DFT results

formula	system	method	O–H bond length [Å]	O–C bond length [Å]	vertical distance above the highest heavy atom of the adsorbate-free surface [Å]
bare Ge(100), with buckled dimers (p(2×2))	O atom (bonded to H and C) of intact adsorbed EtCOOH, coverage 0.78 per nm²	r2SCAN+rVV10	1.01	1.30	2.5